{"formula": "non-crystalline HfO2 with 6.7 surface OH groups per square nanometer", "case": "reaction [C6H6N]* + ZrCl4 → Cl* + [C6H6N]ZrCl3 at a full inhibitor layer of aniline (bound by aniline + OH* → C6H6N* + H2O; 4.2 per nm²), less one molecule per cell,, at a gas pressure of 10 Pa, in a 1.19 nm² simulation cell", "xc": "transition-state theory on r²SCAN+rVV10", "remark": "not checked against measurements; from a constrained structure, not a true saddle; in the adsorbed product the ligand only bridges to the surface; one patch of a glass that a learned potential made; the constraint may raise the top; the products lie above the transition state; with estimated vibrations", "log10 of the net rate per site in s⁻¹, ignoring competing reactions (150 °C)": -3.9, "log10 of the net rate per site in s⁻¹, ignoring competing reactions (250 °C)": -0.6, "log10 of the net rate per site in s⁻¹, ignoring competing reactions (350 °C)": 1.0}